Computed values

With HSE06 with spin–orbit coupling, we obtain for p-type conduction in BeO4Y2 in Pnma a maximum power factor divided by relaxation time at 600 K of 18 ×10¹⁰ W/(m K² s).
Calculations on holes in Li2SnS3 in C2/c with HSE06 with spin–orbit coupling yield a maximum power factor divided by relaxation time at 300 K of 41 ×10¹⁰ W/(m K² s), a maximum power factor divided by relaxation time at 600 K of 75 ×10¹⁰ W/(m K² s) and a maximum power factor divided by relaxation time at 900 K of 95 ×10¹⁰ W/(m K² s).
Calculations on electrons in Bi4Te5S in Cm with r2SCAN with spin–orbit coupling (remark: The undoped crystal's own electrons and holes change the coefficient by 10 μV/K or more up to 10¹⁹ per cm³ at 300 K, up to 10¹⁹ at 600 K and up to 10²⁰ at 900 K, and the second set's often at heavier doping and lower temperature too. Those values hang on the gap, and on giving electrons and holes the same relaxation time. r2SCAN usually makes a gap too narrow. HSE06 gives these bands a gap of 0.04 eV) yield a maximum power factor divided by relaxation time at 900 K of 16 ×10¹⁰ W/(m K² s).
With r2SCAN with spin–orbit coupling, we obtain for conduction electrons in In7Te10 in R32 (remark: The undoped crystal's own electrons and holes change the coefficient by 10 μV/K or more up to 10¹⁸ per cm³ at 900 K, and the second set's often at heavier doping and lower temperature too. Those values hang on the gap, and on giving electrons and holes the same relaxation time. r2SCAN usually makes a gap too narrow. In the DFT code and without spin-orbit coupling, HSE06 gives these bands a gap of 1.72 eV) a maximum power factor divided by relaxation time at 900 K of 16 ×10¹⁰ W/(m K² s).
With HSE06 with spin–orbit coupling, we obtain for electrons in Bi2Ge2Te5 in R3m a maximum power factor divided by relaxation time at 300 K of 10 ×10¹⁰ W/(m K² s), a maximum power factor divided by relaxation time at 600 K of 25 ×10¹⁰ W/(m K² s) and a maximum power factor divided by relaxation time at 900 K of 32 ×10¹⁰ W/(m K² s).
With HSE06 with spin–orbit coupling, we obtain for p-type conduction in C7Y4 in P21/c a (S²σ/τ)_max at T = 300 K subject to abs(S) ≥ 100 μV/K of 4.8 ×10¹⁰ W/(m K² s) and a (S²σ/τ)_max at T = 900 K subject to abs(S) ≥ 100 μV/K of 31 ×10¹⁰ W/(m K² s).
Calculations on conduction electrons in CoCuS4Zr in Imma with HSE06 with spin–orbit coupling yield a (S²σ/τ)_max at T = 300 K subject to abs(S) ≥ 100 μV/K of 8.8 ×10¹⁰ W/(m K² s).
With HSE06 with spin–orbit coupling, we obtain for conduction electrons in PZT 75/25 in Cm a (S²σ/τ)_max at T = 600 K subject to abs(S) ≥ 100 μV/K of 19 ×10¹⁰ W/(m K² s).
With HSE06 with spin–orbit coupling, we obtain for holes in Na3LiP2O7 in C2221 (remark: The holes are so heavy that they may hop rather than move in bands, which the calculation assumes) a maximum power factor divided by relaxation time at 300 K of 6.9 ×10¹⁰ W/(m K² s).
With HSE06 with spin–orbit coupling, we obtain for conduction electrons in marcasite-type iron diselenide in Pnnm a maximum power factor divided by relaxation time at 300 K of 8.5 ×10¹⁰ W/(m K² s), a maximum power factor divided by relaxation time at 600 K of 37 ×10¹⁰ W/(m K² s) and a maximum power factor divided by relaxation time at 900 K of 65 ×10¹⁰ W/(m K² s).
With HSE06 with spin–orbit coupling, we obtain for p-type conduction in Al2Cu3GaSe6 in C2 a (S²σ/τ)_max at T = 300 K subject to abs(S) ≥ 100 μV/K of 8.8 ×10¹⁰ W/(m K² s).
With r2SCAN with spin–orbit coupling, we obtain for holes in Sr5Ga6O14 in P21/c (remark: The holes are so heavy that they may hop rather than move in bands, which the calculation assumes) a maximum power factor divided by relaxation time at 300 K of 3.9 ×10¹⁰ W/(m K² s), a maximum power factor divided by relaxation time at 600 K of 3.6 ×10¹⁰ W/(m K² s) and a maximum power factor divided by relaxation time at 900 K of 3.8 ×10¹⁰ W/(m K² s).
With HSE06 with spin–orbit coupling, we obtain for conduction electrons in AsBO3Sr3 in P63/mmc a (S²σ/τ)_max at T = 600 K subject to abs(S) ≥ 100 μV/K of 13 ×10¹⁰ W/(m K² s).
With r2SCAN with spin–orbit coupling, we obtain for p-type conduction in S4Y2Zn in Pnma a maximum power factor divided by relaxation time at 600 K of 19 ×10¹⁰ W/(m K² s) and a maximum power factor divided by relaxation time at 900 K of 26 ×10¹⁰ W/(m K² s).
With r2SCAN with spin–orbit coupling, we obtain for holes in NaLi2PO4 in Pnma (remark: The holes are so heavy that they may hop rather than move in bands, which the calculation assumes) a maximum power factor divided by relaxation time at 600 K of 16 ×10¹⁰ W/(m K² s) and a maximum power factor divided by relaxation time at 900 K of 16 ×10¹⁰ W/(m K² s).
Calculations on p-type conduction in Ba2Lu2O5 in Ima2 with HSE06 with spin–orbit coupling yield a (S²σ/τ)_max at T = 600 K subject to abs(S) ≥ 100 μV/K of 17 ×10¹⁰ W/(m K² s).
With HSE06 with spin–orbit coupling, we obtain for conduction electrons in yttrium oxide carbodiimide in P63/mmc a maximum power factor divided by relaxation time at 300 K of 4.0 ×10¹⁰ W/(m K² s), a maximum power factor divided by relaxation time at 600 K of 12 ×10¹⁰ W/(m K² s) and a maximum power factor divided by relaxation time at 900 K of 25 ×10¹⁰ W/(m K² s).
With HSE06 with spin–orbit coupling, we obtain for p-type conduction in Ca3LaNP2 in Immm a maximum power factor divided by relaxation time at 300 K of 11 ×10¹⁰ W/(m K² s), a maximum power factor divided by relaxation time at 600 K of 32 ×10¹⁰ W/(m K² s) and a maximum power factor divided by relaxation time at 900 K of 55 ×10¹⁰ W/(m K² s).
Calculations on p-type conduction in AgPSe3 in C2/m with HSE06 with spin–orbit coupling yield a maximum power factor divided by relaxation time at 300 K of 24 ×10¹⁰ W/(m K² s), a maximum power factor divided by relaxation time at 600 K of 46 ×10¹⁰ W/(m K² s) and a maximum power factor divided by relaxation time at 900 K of 65 ×10¹⁰ W/(m K² s).
With r2SCAN with spin–orbit coupling, we obtain for p-type conduction in GaO6SbSn in P-31c (remark: The holes are so heavy that they may hop rather than move in bands, which the calculation assumes) a maximum power factor divided by relaxation time at 300 K of 40 ×10¹⁰ W/(m K² s), a maximum power factor divided by relaxation time at 600 K of 49 ×10¹⁰ W/(m K² s) and a maximum power factor divided by relaxation time at 900 K of 52 ×10¹⁰ W/(m K² s).
With r2SCAN with spin–orbit coupling, we obtain for electrons in Zr3Al4C6 in R-3m (remark: The undoped crystal's own electrons and holes change the coefficient by 10 μV/K or more up to 10²¹ per cm³ at 300 K, up to 10²¹ at 600 K and up to 10²¹ at 900 K, and the second set's often at heavier doping and lower temperature too. Those values, of which some even have their sign reversed, hang on the overlap, and on giving electrons and holes the same relaxation time. r2SCAN can close a real gap. HSE06 gives these bands no gap) a maximum power factor divided by relaxation time at 300 K of 0.041 ×10¹⁰ W/(m K² s).
With HSE06 with spin–orbit coupling, we obtain for p-type conduction in TRHSe in C2/c (remark: The holes are so heavy that they may hop rather than move in bands, which the calculation assumes) a maximum power factor divided by relaxation time at 300 K of 5.7 ×10¹⁰ W/(m K² s), a maximum power factor divided by relaxation time at 600 K of 6.8 ×10¹⁰ W/(m K² s) and a maximum power factor divided by relaxation time at 900 K of 6.3 ×10¹⁰ W/(m K² s).
Calculations on conduction electrons in CdCs3H5 in I4/mcm with HSE06 with spin–orbit coupling yield a maximum power factor divided by relaxation time at 300 K of 11 ×10¹⁰ W/(m K² s), a maximum power factor divided by relaxation time at 600 K of 32 ×10¹⁰ W/(m K² s) and a maximum power factor divided by relaxation time at 900 K of 57 ×10¹⁰ W/(m K² s).
Calculations on conduction electrons in zinc germanium diarsenide in P-4m2 with HSE06 with spin–orbit coupling yield a maximum power factor divided by relaxation time at 300 K of 3.6 ×10¹⁰ W/(m K² s), a maximum power factor divided by relaxation time at 600 K of 11 ×10¹⁰ W/(m K² s) and a maximum power factor divided by relaxation time at 900 K of 23 ×10¹⁰ W/(m K² s).
With HSE06 with spin–orbit coupling, we obtain for conduction electrons in AlBaBiS4 in P21/m a maximum power factor divided by relaxation time at 900 K of 19 ×10¹⁰ W/(m K² s).
With HSE06 with spin–orbit coupling, we obtain for p-type conduction in F6O6Sb4Zn3 in I-43m a maximum power factor divided by relaxation time at 300 K of 15 ×10¹⁰ W/(m K² s), a maximum power factor divided by relaxation time at 600 K of 18 ×10¹⁰ W/(m K² s) and a maximum power factor divided by relaxation time at 900 K of 17 ×10¹⁰ W/(m K² s).
With HSE06, we obtain for holes in Bi2(SeO3)3 in P21/c (remark: The holes are so heavy that they may hop rather than move in bands, which the calculation assumes) a maximum power factor divided by relaxation time at 600 K of 4.9 ×10¹⁰ W/(m K² s) and a maximum power factor divided by relaxation time at 900 K of 5.8 ×10¹⁰ W/(m K² s).
Calculations on p-type conduction in Ca4O9Ta2 in P-3c1 with HSE06 with spin–orbit coupling (remark: The holes are so heavy that they may hop rather than move in bands, which the calculation assumes) yield a maximum power factor divided by relaxation time at 600 K of 5.1 ×10¹⁰ W/(m K² s) and a maximum power factor divided by relaxation time at 900 K of 4.9 ×10¹⁰ W/(m K² s).
Calculations on p-type conduction in MoS6W2 in P3m1 with HSE06 with spin–orbit coupling yield a maximum power factor divided by relaxation time at 300 K of 4.9 ×10¹⁰ W/(m K² s), a maximum power factor divided by relaxation time at 600 K of 14 ×10¹⁰ W/(m K² s) and a maximum power factor divided by relaxation time at 900 K of 24 ×10¹⁰ W/(m K² s).
With HSE06 with spin–orbit coupling, we obtain for holes in YCuSeS in P3m1 a maximum power factor divided by relaxation time at 300 K of 8.0 ×10¹⁰ W/(m K² s), a maximum power factor divided by relaxation time at 600 K of 28 ×10¹⁰ W/(m K² s) and a maximum power factor divided by relaxation time at 900 K of 54 ×10¹⁰ W/(m K² s).
With r2SCAN with spin–orbit coupling, we obtain for conduction electrons in Mo3Se6Te2W in P3m1 (remark: The undoped crystal's own electrons and holes change the coefficient by 10 μV/K or more up to 10¹⁸ per cm³ at 600 K and up to 10¹⁹ at 900 K, and the second set's often at heavier doping and lower temperature too. Those values hang on the gap, and on giving electrons and holes the same relaxation time. r2SCAN usually makes a gap too narrow. HSE06 gives these bands a gap of 0.83 eV) a maximum power factor divided by relaxation time at 300 K of 9.7 ×10¹⁰ W/(m K² s), a maximum power factor divided by relaxation time at 600 K of 29 ×10¹⁰ W/(m K² s) and a maximum power factor divided by relaxation time at 900 K of 45 ×10¹⁰ W/(m K² s).
Calculations on p-type conduction in B6BaF2O24Si3Y6 in P3m1 with r2SCAN with spin–orbit coupling (remark: The holes are so heavy that they may hop rather than move in bands, which the calculation assumes) yield a maximum power factor divided by relaxation time at 600 K of 10 ×10¹⁰ W/(m K² s) and a maximum power factor divided by relaxation time at 900 K of 9.9 ×10¹⁰ W/(m K² s).